Calculated properties

rVV10 gives monoclinic PbSnGe2Se4 (space group Pm) (+2.25% biaxial strain in the (001) plane) (remark: doubtful) a mean electron mass of 0.27 m_e.
DFT-PBE predicts that rock-salt MgS (space group Fm-3m) has a mean electron mass of 0.34 m_e.